Crystal  Symmetry  Case  Functional  Remark  E$_{surf}$ [J m⁻²]
monoclinic W$_{2}$SrO$_{6}$  C2/m  (010) facet, 4.4 Å film  r²SCAN  -  1.1
cubic Ta$_{4}$SiSe$_{8}$  F$\bar{4}$3m  (001) facet, 5.2 Å film  LDA  doubtful: it includes the strain energy of another functional's geometry  0.6
tetragonal AlCuNi  I4mm  (110) facet, 4.1 Å film  r²SCAN  -  1.6
orthorhombic WYB$_{4}$  Pbam  (010) facet, 5.8 Å film  MACE-MPA-0 (machine-learned potential)  -  2.3
cubic AlMo$_{2}$Ti  F$\bar{4}$3m  (110) facet, 6.6 Å film  HSE06  doubtful: it includes the strain energy of another functional's geometry  2.4
layered perovskite SRO214  -  (001) facet, 19.0 Å film  LDA  -  0.9
K2IrBr6  Fm-3m  (111) surface, 11.7 Å film  HISS+SOC  doubtful: it includes the strain energy of another functional's geometry  0.1
rhombohedral Sc$_{2}$PAs  R$\bar{3}$m  (11$\bar{2}$0) facet, 5.6 Å film  HSE06  doubtful: it includes the strain energy of another functional's geometry  1.7
tetragonal Cu$_{2}$NiCo$_{2}$  I4mm  (110) facet, 5.2 Å film  r²SCAN  doubtful: it includes the strain energy of another functional's geometry  2.1
L12 ZrAl3  Pm-3m  (111) surface, 9.4 Å film  r²SCAN  -  1.1
tetragonal Ag$_{2}$Pt$_{5}$Mg  I4/mmm  (100) facet, 3.9 Å film  PBEsol  -  1.9
CaPtSn  P-62m  (10-10) surface, 6.4 Å film  r²SCAN  -  1.0
hexagonal Sc$_{2}$AsTe  P6$_{3}$/mmc  (11$\bar{2}$0) facet, 7.8 Å film  HSE06  doubtful: it includes the strain energy of another functional's geometry  1.1
TaMoSi  P-62m  (10-10) surface, 6.0 Å film  HSE06  doubtful: it includes the strain energy of another functional's geometry  3.1
ZrTiTe3  P21/m  (010) surface, 5.7 Å film  HSE06  doubtful: it includes the strain energy of another functional's geometry  0.5
La3IrNi2Sn3  P-62m  (10-10) surface, 6.4 Å film  PBEsol  -  1.2
trigonal In$_{2}$Pd$_{4}$Ti$_{3}$  P$\bar{3}$m1  (10$\bar{1}$0) facet, 11.5 Å film  HSE06  doubtful: it includes the strain energy of another functional's geometry  1.6
LaRh2  P63/mmc  (10-10) surface, 13.9 Å film  PBEsol  -  1.6
NiAl  P3m1  (11-20) surface, 4.1 Å film  EAM (force field)  -  1.7
hexagonal NiPdCo$_{4}$  P$\bar{6}$m2  (11$\bar{2}$0) facet, 3.8 Å film  PBEsol+SOC  -  2.6
orthorhombic Hg$_{2}$MgSe$_{3}$  Imm2  (100) facet, 4.3 Å film  r2SCAN+SOC  doubtful: it includes the strain energy of another functional's geometry  0.2
cubic Pt$_{3}$O$_{4}$ (triplatinum tetroxide)  Pm$\bar{3}$n  (111) facet, 8.1 Å film  HSE06  doubtful: it includes the strain energy of another functional's geometry  1.9
Nb4VRu  P4/mmm  (110) surface, 11.2 Å film  BEEF-vdW  doubtful: it includes the strain energy of another functional's geometry  2.4
rhombohedral Zn$_{4}$CdS$_{2}$Te$_{3}$  R3m  (11$\bar{2}$0) facet, 4.2 Å film  r2SCAN+D3(BJ)+SOC  doubtful: it includes the strain energy of another functional's geometry  0.4
tetragonal Rh$_{2}$LaP$_{2}$  P4/nmm  (100) facet, 6.2 Å film  HISS  doubtful: it includes the strain energy of another functional's geometry  1.2
Ga2Al3As5  Cm  (010) surface, 4.0 Å film  HSE06  -  0.6
HfTi2Ga2  P4/mbm  (100) surface, 3.6 Å film  SG4  doubtful: it includes the strain energy of another functional's geometry  2.3
WRhNi6  I4/mmm  (100) surface, 7.3 Å film  HISS  doubtful: it includes the strain energy of another functional's geometry  1.8
tetragonal AgY$_{2}$Mg  P4/mmm  (110) facet, 13.0 Å film  PET-OMat-S (machine-learned potential)  -  0.9
monoclinic In$_{7}$Au$_{2}$Sr$_{3}$  C2/m  (100) facet, 15.0 Å film  BEEF-vdW  doubtful: it includes the strain energy of another functional's geometry  0.5
Rb3Na2AuSb2  R-3m  (11-20) surface, 11.5 Å film  HSE06  doubtful: it includes the strain energy of another functional's geometry  0.3
rhombohedral ZnCu$_{2}$IrSc$_{4}$  R$\bar{3}$m  (10$\bar{1}$0) facet, 4.0 Å film  N12  doubtful: it includes the strain energy of another functional's geometry  1.6